Formula  Space group  Case  Theory  Remark  Result
triclinic FeHg₈Te₁₂Zn₃  P1  -  r2SCAN+rVV10  -  formation energy -0.23 eV/atom
monoclinic Li₃Ni₄O₈Sb  C2/m  -  r2SCAN+U  -  shear modulus 80 GPa; Young's modulus 202 GPa
hexagonal AsBa₃P₂  P6̄2m  -  r2SCAN+rVV10  -  static dielectric constant 13.7
Li5SbO5  C2/m  gap: HSE06  the Bethe-Salpeter equation (on r2SCAN's bands)  -  binding energy of the lowest singlet exciton by the Bethe-Salpeter equation 0.954 eV; height of the first bright exciton above the lowest singlet 189 meV; separation of the lowest singlet from the first that isn't dark 189 meV; total oscillator strength of the first bright exciton 0.26 per nm³; best-polarised oscillator strength of the first bright exciton 0.8 per nm³; height of the lowest singlet exciton above the lowest triplet 212.6 meV
hexagonal As₂CuK₅(0001) surface  P6₃/mmc  -  r2SCAN+rVV10  -  ionization potential 1.81 eV
suredaite (PbS₃Sn)  -  -  r2SCAN+rVV10  -  volume 23.7 Å³/atom
trigonal ordered Sc₀.₅Ga₀.₅N  P3m1  -  DFT-r2SCAN  -  density 5.06 g/cm³; energy above competing phases 191 meV/atom; cohesive energy 5.34 eV/atom
orthorhombic Al₂Ba₃Si₂(001) surface  Immm  -  DFT-r2SCAN  -  adsorption energy of whole N2 in r2SCAN -0.32 eV
monoclinic Ba₅Pd₃  C2/m  -  DFT-r2SCAN  -  magnetic moment 0.00 μB/atom
orthorhombic HfOTi₂  Cmmm  -  DFT-r2SCAN  -  calculated band gap 0.00 eV
cubic B₆Ga₃Ni₂₀  Fm3̄m  -  DFT-r2SCAN  -  density 8.55 g/cm³; energy above competing phases -17 meV/atom; cohesive energy 5.10 eV/atom; states at Fermi level 0.44 per eV per atom
Ga4SbP3  Amm2  -  r2SCAN+rVV10  -  magnetic moment 0.00 μB/atom
orthorhombic S₄Y₂Zn  Pnma  -  r2SCAN+rVV10  -  volume 23.8 Å³/atom
trigonal In₂Te₄V  P3̄m1  -  r2SCAN+rVV10  -  density 5.69 g/cm³; energy above competing phases -5 meV/atom; cohesive energy 3.38 eV/atom
Bi3SbTe6  R3m  neutral Te vacancy  r2SCAN+rVV10  -  change of the net moment by a vacancy 0.00 μB
rhombohedral Sb₃Te₂(011̄5) surface  R3̄m  -  r2SCAN+rVV10  -  surface energy 0.38 J/m2
GdFeO3-type NaO₃Pa(010) surface  -  -  r2SCAN+rVV10  may be polar  surface energy 1.69 J/m2
monoclinic As₁₅Mg₁₆NP₁₆Sn₁₆  C2  -  HSEsol  -  magnetic moment 0.00 μB/atom
monoclinic Bi₇O₇₂V₂₄Y  C2  -  DFT-r2SCAN  -  density 4.12 g/cm³; energy above competing phases 48 meV/atom; cohesive energy 5.57 eV/atom
orthorhombic NiO₃Y(121) surface  Pnma  -  DFT-r2SCAN  -  adsorption energy of whole H2 in r2SCAN -0.14 eV
monoclinic Ge₄Lu₄Ni₂Pb  C2/m  -  DFT-r2SCAN  -  bulk modulus 95 GPa
monoclinic InPt(101̄) surface  C2/m  -  DFT-r2SCAN  -  work function 4.56 eV
orthorhombic Ge₂PtY₃(201) surface  Pnma  -  DFT-r2SCAN  -  work function 3.24 eV
tetragonal MoNZr  P4/nmm  -  DFT-r2SCAN  -  density 8.31 g/cm³; energy above competing phases 12 meV/atom; cohesive energy 6.66 eV/atom; states at Fermi level 0.16 per eV per atom